Simulation summary

According to r2SCAN+SOC, Ti substituting for Zr in ZrNbSi2As2 (P4mm) (1 in 4) (remark: doubtful: it includes the strain energy of another functional's geometry) has a substitutional energy of 0.57 eV.